compound, symmetry, method, volume [Å³/atom]
Sr2GeSe2S2, P21/m, r²SCAN+rVV10, 26.2
Sr₂Cu₄ZnGa₃, P-4m2, DFT-r2SCAN, 18.8
SrIn₇Sn₄, P-1, DFT-r2SCAN, 28.4
BaNiP, Cmce, DFT-r2SCAN, 22.5